DFT results

Within r2SCAN+U, TlNiTc2O8 in C2/m is found to have a shortest Tc–O distance of 1.72 Å, a shortest Ni–O distance of 2.00 Å and a shortest Tl–O distance of 2.87 Å.
Within r²SCAN, ThIn3 in Pm-3m is found to have a shortest Th–In distance of 3.34 Å.
Cs3Rb2NaBr6 in C2/m was studied in r2SCAN+rVV10, where its shortest Na–Br distance equals 3.11 Å, its shortest Rb–Br distance equals 3.39 Å and its shortest Cs–Br distance equals 3.52 Å.
Ni$_2$RhGa in P4/mmm was studied in r²SCAN, where its Ni–Ni nearest-neighbor distance equals 2.52 Å and its shortest Rh–Ga distance equals 2.52 Å.
Within r²SCAN, LaMn$_2$Si$_2$ in I4/mmm is found to have a Si–Si nearest-neighbor distance of 2.49 Å, a shortest Mn–Si distance of 2.51 Å and a shortest La–Si distance of 3.22 Å.
Within r²SCAN, Ni$_{12}$Al$_3$Si in P4/mmm is found to have a Ni–Ni nearest-neighbor distance of 2.44 Å, a shortest Ni–Si distance of 2.44 Å and a shortest Ni–Al distance of 2.48 Å.
Within r2SCAN+rVV10, AgAuSnSe$_4$ in Imma is found to have a shortest Ag–Se distance of 2.55 Å, a shortest Au–Se distance of 2.56 Å and a shortest Sn–Se distance of 2.63 Å.
Within r²SCAN, Li$_2$TiOsO$_6$ in R3 is found to have a shortest Os–O distance of 1.88 Å, a shortest Ti–O distance of 1.90 Å and a shortest Li–O distance of 1.99 Å.